DFT results

| Compound | Symmetry | Case | Theory | Atomic spin population (Voronoi partitioning) [electrons] |
|---|---|---|---|---|
| 3C-SiC | F-43m | W on Si's site, 3C polytype, charge 0, spin 1, about Td symmetry, nucleus: Si with 4 C at 1.88 to 1.89 Å, 5.35 Å from the atom with the most spin, mean of 12 alike | r2SCAN on HSE06 geometries | 0.001 |
| monoclinic HfO2 | P2_1/c | defect pair of Sn at the Hf position and W at the Hf position, charge -2, spin 1, about C1 symmetry, nucleus: W with 7 O at 1.97 to 2.21 Å, part of the defect and with the most spin | PBEsol on HSE06 geometries | 1.334 |